DFT results

We ran HSE06 on t-phase (P42/nmc) HfO2 with Sn dopants on 6.25% of cation sites and non-charge-compensating vacancies on 3.12% of O sites (zero stress, one Hf30Sn2O62 special quasirandom structure (SQS)) (remark: not checked against measurements; the tetragonal cell is distorted, and is tetragonal only on average) and found that its computed energy band gap (counting any defect levels) is 3.99 eV.
When [Ag(CN)3]2- in aqueous media (trigonal planar, singlet, ligand bound by 3 C; ligand, in any protonation state: cyanide) is calculated with B3LYP-D4/C-PCM with no outer waters, the maximum harmonic frequency ω_max is 2206 cm-1.
We ran transition-state theory on HSE06-D3(BJ)//r²SCAN+rVV10 on the ligand transfer F* + AlCl(CH3)2 → Cl* + AlF(CH3)2, which hands Cl to a top Ga atom (originally bonded to 6 F) on GaF3(01-12) at its sixfold site (2.01 nm² cell) (remark: r2SCAN+rVV10 missed its lab check on barriers; a higher saddle may lie on the way; a lower path may exist; the products lie above the transition state) and found that its log10 of the rate constant in reciprocal seconds for surmounting the barrier from the start of the path, at 150 °C is 0.1, its log10 of the rate constant in reciprocal seconds for surmounting the barrier from the start of the path, at 250 °C is 2.4 and its log10 of the rate constant in reciprocal seconds for surmounting the barrier from the start of the path, at 350 °C is 4.0.
We ran CCSD(T)//ωB97X-D3(BJ) on the ionizing collision of an electron with a free GaCl(AsH3) molecule producing Ga(AsH3) + Cl⁺ + 2e (remark: not checked against measurements) and found that its reaction threshold energy from thermochemistry at 0 K is 17.59 eV.
We ran ωB97M-V//ωB97X-D3(BJ) on gaseous BMe(StBu) (name: (tert-butanethiolato)(methyl)boron) (remark: not checked against measurements) and found that its adiabatic ionization potential is 5.87 eV.
We ran scalar-relativistic CCSD(T) on an isolated pair of neutral Sc and Co atoms (lowest electronic state found, classical scattering by the repulsive part of the potential, by centre-of-mass energy) (remark: not checked against measurements) and found that its momentum-transfer cross section at 100 eV is 2.87 Å², its momentum-transfer cross section at 300 eV is 1.79 Å², its momentum-transfer cross section at 1000 eV is 0.992 Å² and its momentum-transfer cross section at 3000 eV is 0.497 Å².
When Ti(C6H6)(NH3)(ads) → Ti(C6H6)(NH2)(ads) + H(ads) on TiN(100) with mixed N/Ti termination is calculated with RPBE//rev-vdW-DF2 (remark: this method puts whole depositions too far uphill), the energy of reaction with all species adsorbed separately is -0.58 eV.
When an O atom (bonded to 2 Ga and 1 Zn; 3.28 Å from the defect) at an O vacancy (charge +2; the missing O was bonded to 3 Ga; nearest metals Ga at 2.3 Å, Ga at 2.3 Å, Ga at 2.6 Å, Ga at 2.8 Å and Ga at 3.5 Å) in amorphous Ga-Zn-O with Ga:Zn = 5:1 is calculated with HSE06 on r²SCAN geometries (remark: such values missed their lab check; a learned potential made the glass), the ¹⁷O quadrupole coupling C_Q (eQV_zz/h) is 5.07 MHz.
When the reaction Mo(NO)* → Mo* + NO* on Mo(321) is calculated with harmonic transition-state theory on rev-vdW-DF2 (remark: this method missed its lab check on barriers), the base-10 logarithm of the per-site reverse rate constant in s⁻¹ at 300 °C and unit coverages is 9.7.
We ran HISS on V_Si near the fully strained Si0.75Ge0.25/Si(001) heterointerface (2.1 Å into the Si0.75Ge0.25 from interface 1, at a site bonded to 4 Si, Fermi level at the VBM of Si0.75Ge0.25, against Si) (remark: one site in one model; a nearby site is lower; a lower state of another sort isn't counted; not checked against measurements) and found that its formation energy for a defect charge of +2 is 4.69 eV, its formation energy for a defect charge of +1 is 4.54 eV and its formation energy for a defect charge of 0 is 4.58 eV.
We ran DD-r²SCAN on K at an interstitial site (K_i) in α-quartz SiO2 (P3221, no. 154) (spin magnetic moments of 0 and 1 μB in charge states +1 and 0, respectively) (remark: one charge is never the lowest (negative U); from an extrapolated curve; such values missed their lab check) and found that its lattice relaxation energy in charge state 0, starting from the relaxed structure of charge state +1 is 3.98 eV.
When an O atom (neighbours Ga at 1.81 Å (which has 4 O), Ga at 1.82 Å (3 O), In at 2.20 Å (6 O); 2.49 Å from the defect) at an O vacancy (charge +1; the missing O was bonded to 1 In and 2 Ga; nearest metals Ga at 1.8 Å, Ga at 1.9 Å, In at 2.7 Å, Zn at 3.4 Å and In at 3.5 Å) in amorphous In-Ga-Zn oxide (In:Ga:Zn = 1:3:2) is calculated with HSE06 on r²SCAN geometries (remark: not checked against measurements; a learned potential made the glass; this form is never the stable one in HSE06), the ¹⁷O isotropic hyperfine coupling constant is -39.7 MHz, the ¹⁷O hyperfine coupling A_xx (smallest-magnitude principal value) is -29.2 MHz, the oxygen-17 principal hyperfine parameter A of intermediate magnitude is -29.4 MHz and the principal ¹⁷O hyperfine coupling constant of largest magnitude is -60.5 MHz.
When an O atom (bonded to 3 Zn; 2.69 Å from the defect) at an O vacancy holding one H (charge +1; as H on metal; the missing O was bonded to 1 Ga and 3 Zn; nearest metals Ga at 1.8 Å, Zn at 1.9 Å, Zn at 2.4 Å, Zn at 3.0 Å and Zn at 3.2 Å) in amorphous Ga-Zn-O with Ga:Zn = 1:2 is calculated with LAK on r²SCAN geometries (remark: such values missed their lab check; a learned potential made the glass), the ¹⁷O quadrupole coupling C_Q (eQV_zz/h) is 4.66 MHz.
When Si substituting for Ti at the asymmetric 82° grain boundary (-1 3 -2)/(-1 0 1) in C54 TiSi2 (lowest arrangement found, 9.93 antisite atoms per nm², with a the shortest axis and c the longest) is calculated with PBEsol + Landauer transport (remark: the same calculation in r2SCAN missed its lab check on pure metals' clean boundaries; a lower structure may exist), the RA product is 3.30 fΩ m², the electron reflection coefficient R (mean), (-1 3 -2) side incidence is 67.4 %, the electron reflection coefficient R (mean), (-1 0 1) side incidence is 68.2 % and the Landauer conductance per unit area is 0.2051 ×10¹⁵ S/m².
When the gas-phase formation of Zn(NH2NH)(C2H5) and C2H6 from Zn(C2H5)2 and N2H4 by protonolysis is calculated with r²SCAN-D4//ωB97X-D3(BJ) (remark: the same calculation in ωB97M-V missed its lab check on activation energies), the Δ‡H at 298 K (singlet PES, referenced to separated reactants) is 77.0 kJ/mol.
We ran PBEsol ΔSCF on r²SCAN geometries on the C–N complex (C_O–N_O) in alpha-Al2O3 (R-3c, no. 167) (charge -1, atom: N with 3 Al at 1.83 to 1.91 Å and 1 C at 1.85 Å, part of the defect) (remark: such values missed their lab check) and found that its ΔE_B(N 1s) relative to N_O (q = -1) is 1.25 eV.
We ran LAK ΔSCF on r²SCAN geometries on a metal with a share of the trapped electrons at an O vacancy holding one H (charge -1; with two electrons trapped on metals) in amorphous In-Ga-O with In:Ga = 3:1 (remark: not checked against measurements; a learned potential made the glass; without the cell's charged background, about 0.2 eV higher per unit of positive charge; most sites may ionize in a larger cell; most sites are probably less stable than at charge +1) and found that its mean Ga 2p core-level binding-energy shift over 6 Ga sites (relative to the Ga mean in the defect-free film) is -0.48 eV, its lowest shift in Ga 2p core-electron binding energy (ΔCEBE) among 6 gallium sites, measured from the gallium mean in the defect-free film is -0.79 eV and its Ga 2p chemical shift with respect to the average Ga 2p binding energy in the defect-free film, highest of 6 sites where that atom is gallium is -0.10 eV.
When thermal ALD of PtSi on Si-terminated PtSi(011) (axes b < a < c) from Pt(CH3)2(CO)2, then Si2Cl6, then H2 (doses: 10 Pa for 2 s then 100 Pa for 10 s then 100 Pa for 10 s, with 5 s purges) is calculated with a mean-field microkinetic model on rev-vdW-DF2 (worse than guessing on published processes) (remark: this model missed its lab check; growth from the precursor alone may be false; the model has no sink for the precursor's carbon, so any that stays limits growth; saturation is unsure, as dense layers rebuild the surface; no growth of PtSi, with solid C favoured; that may be false, as this functional puts deposition too far uphill), the net number of Pt atoms deposited per unit area per cycle at 100 °C is 0.00 atoms/nm² and the net number of Si atoms deposited per unit area per cycle at 100 °C is 0.00 atoms/nm².
We ran LAK + Boltzmann transport with a constant relaxation time on ZrRu3C (Pm-3m, no. 221) (after r2SCAN structural relaxation) (remark: the same calculation in r2SCAN missed its lab check on Hall coefficients for a constant mean free path; the mean Hall coefficient's sign depends on the scattering that is assumed) and found that its ordinary R_H at 295 K (low-field limit, negative if electron-like) is 1.82 ×10⁻¹⁰ m³/C.
We ran r²SCAN+rVV10 with HSE06 band edges on Se-site Cl (Cl_Se) in 2H-MoSe2 (P63/mmc, no. 194) (chemical potentials referenced to the elemental phases) (remark: not checked against measurements) and found that its formation energy ΔE_f with the Fermi level at the center of the bandgap is 0.33 eV and its energetically most favorable charge state, Fermi level halfway between VBM and CBM is 1 e.
When one Pd atom on a perfect hexagonal SiO2 bilayer sheet without a substrate (adsorption site, 84-atom periodic sheet) is calculated with HSE06+rVV10 on r²SCAN+rVV10 geometries, the HOMO energy relative to the vacuum level on the atom's side is -6.27 eV and the bottom empty electronic level, measured from the vacuum level on the side where the atom sits is -3.14 eV.
When cleavage of free CrOF⁺ into CrF and O with the charge retained on the O fragment is calculated with ωB97M-V//ωB97X-D3(BJ) (remark: not checked against measurements), the ΔE of dissociation at 0 K is 9.23 eV.
We ran HSE06 on r²SCAN geometries on an O atom (bonded to 3 In and 1 Ga; 3.43 Å from the defect) at an O vacancy (charge 0; the missing O was bonded to 2 In, 1 Ga and 1 Zn; nearest metals Ga at 1.7 Å, Zn at 1.7 Å, In at 2.5 Å, In at 3.0 Å and Ga at 3.5 Å) in amorphous mixed oxide of indium, gallium and zinc in the atomic proportions 5:1:3 (remark: such values missed their lab check; a learned potential made the glass) and found that its ¹⁷O quadrupole coupling C_Q (eQV_zz/h) is 2.43 MHz.
When an O atom (neighbours Ga at 1.87 Å (which has 4 O), Ga at 1.91 Å (4 O), Ga at 1.91 Å (4 O)) in amorphous mixed oxide of indium, gallium and zinc in the atomic proportions 1:3:6 (no defects, quench #3) is calculated with LAK ΔSCF on r²SCAN geometries (remark: not checked against measurements; a learned potential made the glass), the oxygen 1s core-level binding energy minus its mean value in the film without defects is 0.82 eV.
We ran B2GP-PLYP-D3(BJ)//ωB97X-D3(BJ) on the gas-phase dissociative ionization e⁻ + InMe2(OSiH3) → InMe2⁺ + SiH3O + 2 e⁻ (remark: not checked against measurements) and found that its reaction threshold energy from thermochemistry at 0 K is 10.16 eV.
We ran ωB97M-V//ωB97X-D3(BJ) on the gas-phase dissociation Re(OH)⁻ → Re + OH⁻ (remark: not checked against measurements; includes a large, rough spin-orbit shift) and found that its ΔE of dissociation at 0 K is 2.54 eV.
We ran harmonic transition-state theory on RPBE//rev-vdW-DF2 on the bond scission of adsorbed SiI(CH3)2 that gives Si(CH3)2* and I* on copper (111) and found that its base-10 logarithm of the per-site reverse rate constant in s⁻¹ at 300 °C and unit coverages is 11.0.
When an O atom (bonded to 2 Ga and 2 Zn at 1.84 to 2.26 Å) in amorphous InGaZnO4 quenched at 270 K/ps (no defects, quench #8) is calculated with r²SCAN with semicore states (remark: such values missed their lab check; a learned potential made the glass), the ¹⁷O quadrupole coupling C_Q (eQV_zz/h) is -3.30 MHz.
When a vacancy on the Al sublattice (V_Al) in Al3Ni (Pnma, no. 62) (crystallographic Al site with multiplicity 4 and Wyckoff letter c) is calculated with r²SCAN + defect scattering theory (remark: not checked against measurements), the average residual resistivity per at.% over crystal directions, dilute limit is 26.9 μΩ cm per at.%, the a-axis residual resistivity per atomic percent in the dilute limit is 28.1 μΩ cm per at.%, the dilute-limit defect resistivity per at.% for current along b is 22.8 μΩ cm per at.% and the specific residual resistivity along the c axis (dilute limit) is 29.7 μΩ cm per at.%.
When the gas-phase dissociative electron attachment e⁻ + OsF2 → OsF⁻ + F is calculated with r²SCAN-D4//ωB97X-D3(BJ) (remark: not checked against measurements), the reaction threshold energy from thermochemistry at 0 K is 3.64 eV.
When a gain peak (mostly the O-H stretch of hydrogen-bonded OH bonded to two Hf; the higher in wavenumber of 2 such) in the infrared difference spectrum (after less before, reacting groups only, field normal to the surface, 20 cm-1 line width) of the step O-H* + HfCl4 → O-HfCl3* + HCl on hydroxylated m-HfO2(001) with 7.6 bridging OH/nm² (slab model with a cell area of 1.1 nm²) is calculated with r²SCAN+rVV10 (remark: such values missed their lab check in r2SCAN+rVV10; the product may have lower forms), the harmonic vibrational frequency is 3536 cm-1.
We ran r²SCAN+rVV10 on the reaction Si-O + NH3 → Si-NH2 + H-O of one molecule with one Si-O bond in Al2SiO5 in the amorphous state (at one 1.61 Å bond picked for a low transition state, with the attacked Si bonded to 4 O, and the leaving O to 1 Si and 1 Al at an angle of 122° to the bond, at the transition state) (remark: a learned potential made the glass; other bonds change too; the attacked bond doesn't fully break) and found that its net charge on the attacked Si by Bader partitioning is 3.23 e, its atoms-in-molecules (AIM) net charge of the leaving oxygen is -1.54 e, its AIM charge on the nitrogen atom from the reactant molecule is -1.57 e and its Bader charge of the transferred hydrogen is 0.68 e.